DFT results

compound; space group; measured; theory; result
Y2Sc2Sn2N (yttrium scandium tin nitride); I4/mmm, no. 139; -; r2SCAN meta-GGA; "magnetisation 0.072 T; spin polarisation at Fermi level 81 %"
half-Heusler TiNiPb; F-43m; -; r2SCAN+SOC; "valence split off energy 0.058 eV; valence spin splitting 0.00 meV; conduction spin splitting 24 meV; conduction spin splitting coefficient α 0.41 eV Å"
Ti-Pd-Al compound Ti4Pd3Al2; C2/m, no. 12; -; r2SCAN meta-GGA; "states at the Fermi level per eV per atom of its element (Ti 3d) 0.89; states at the Fermi level per eV per atom of its element (Pd 4d) 0.22; states at the Fermi level per eV per atom of its element (Al 3p) 0.28"
Cs2NpBr4Cl2; C2/m; -; r2SCAN+U; energy of formation -2.0 eV per atom
γ-cadmium hydroxide; -; -; r2SCAN meta-GGA; "electron mass (along c) 0.33 m_e; electron mass (along b) 0.34 m_e; electron mass (normal to the bc plane) 0.34 m_e"
C8H40N4O16P4; P21/c, no. 14; -; r2SCAN+SOC; "valence spin splitting 0.00 meV; valence spin splitting coefficient α 0.00 eV Å; conduction spin splitting 0.00 meV; conduction spin splitting coefficient α 0.00 eV Å"
Ti2TaSe6 (titanium tantalum selenide); P-31m, no. 162; -; r2SCAN+rVV10; states at Fermi level with spin-orbit coupling 0.41 per eV per atom
calcium sulfate hemihydrate (Ca2(SO4)2·H2O); C2, no. 5; refractive index 1.577 (bassanite, at 589 nm, greatest principal value); r2SCAN shifted to the HSE06 gap; "refractive index at long wavelengths 1.60; electronic permittivity 2.55; refractive index at 589 nm 1.61; birefringence at long wavelengths 0.021; birefringence at 589 nm 0.022; Abbe number 81"
HfZrC (hafnium zirconium carbide); P3m1, no. 156; -; r2SCAN meta-GGA; "states at the Fermi level per eV per atom of its element (Hf 5d) 0.60; states at the Fermi level per eV per atom of its element (Zr 4d) 0.67; states at the Fermi level per eV per atom of its element (C 2p) 0.12"
Ag2 Cd1 S1 Se3 Sn1; Cm, no. 8; -; r2SCAN+rVV10; "elastic constant (C11) 75.4 GPa; elastic constant (C12) 35.5 GPa; elastic constant (C13) 47.5 GPa; elastic constant (C22) 76.1 GPa; elastic constant (C23) 49.0 GPa; elastic constant (C33) 65.6 GPa"
Sr-Pt-Bi compound SrPt2Bi2; P21/m, no. 11; -; r2SCAN+rVV10; "nearest neighbours (Pt–Bi) 2.72 Å; nearest neighbours (Sr–Pt) 3.14 Å"
Ce-In compound Ce3In5; Cmcm, no. 63; -; r2SCAN meta-GGA; "states at the Fermi level per eV per atom of its element (Ce 5d) 0.94; states at the Fermi level per eV per atom of its element (Ce 4f) 0.47; states at the Fermi level per eV per atom of its element (In 5s) 0.031; states at the Fermi level per eV per atom of its element (In 5p) 0.36"